Computed values

(101) surface of α-cristobalite SiO2 with a single-silanol density of 4.9 nm⁻², O atom (in Cl2HMoO2; bonded to H and Mo; donating an H bond to O) of the adsorbed product of the step O-MoOCl3* + H2O → O-MoOCl2(OH)* + HCl (earlier: MoOCl4 binds at O-H and loses Cl as HCl), at a coverage of 0.61/nm² by PBEsol ΔSCF on r²SCAN+rVV10 geometries (remark: its lab check passed, but had no case like this; the product may have lower forms) -> O 1s binding energy (referenced to the vacuum level of the adsorbate-free surface, calibrated to one measured line) 537.48 eV, O 1s CLS relative to the substrate component -0.47 eV